First-principles data

Calculations on InZnScLu [I4/mmm] ((110) biaxial strain, ε = -3%) with HISS+SOC yield a volume of 21 A^3/atom. With r2SCAN+rVV10, we obtain for Ni2LiSi [Fm-3m] a volume of 10 A^3/atom. Calculations on NbTaN [P4/nmm] with PET-OMAD-S (machine-learned potential) yield a volume of 13 A^3/atom. With DFT (r2SCAN), we obtain for AlGa3N3Sb [Cm] ((001) biaxial strain, ε = +1.2%) a volume of 15 A^3/atom. With DFT (r2SCAN), we obtain for Al3NiWNb [R3m] a volume of 14 A^3/atom. Calculations on CoFePt2 [I-4m2] with hybrid DFT (HSE06) (remark: not the ground state) yield a volume of 14 A^3/atom. With SevenNet-0 (machine-learned potential), we obtain for CuAlSTe [Cc] a volume of 23 A^3/atom. With DFT-PBEsol, we obtain for Sr2BaH3O3Br3 [R3] a volume of 20 A^3/atom. Calculations on LaNi2Ga [R-3m] with rev-vdW-DF2 yield a volume of 18 A^3/atom. With hybrid DFT (HSE06), we obtain for In5Sr [P6/mmm] a volume of 28 A^3/atom. Calculations on TaRbF6 [Fm-3m] (+2% strain applied along the [001] axis) with DFT (r2SCAN) yield a volume of 27 A^3/atom. Calculations on GaIrV [I4mm] with MACE-MPA-0 (machine-learned potential) yield a volume of 14 A^3/atom.